formula; space group; method; result
SnIrCoZr; F-43m, #216; r2SCAN; "reflectance at 450 nm 52 %; reflectance at 550 nm 51 %; reflectance at 633 nm 46 %; reflectance at 650 nm 48 %"
Ga5Ir4Ni; P4/mmm, #123; r2SCAN; DOS at the Fermi level 0.35 per eV per atom
ZnRhCoMn; F-43m, #216; r2SCAN; "per-atom electron population of the occupied Zn(3d) states 10; band center ε_3d − E_F of occupied Zn states -6.98 eV"
VTa2Sb; Ama2, #40; r2SCAN; "plasma frequency ω_p 2.09 eV; rms electron group velocity at E_F 2.85 ×10⁵ m/s; electrical resistivity times electron MFP 34.3 ×10⁻¹⁶ Ω m²; ħω_p,min 2.05 eV; largest principal value of ω_p 2.13 eV; resistivity–mean free path product along the best axis 33.1 ×10⁻¹⁶ Ω m²"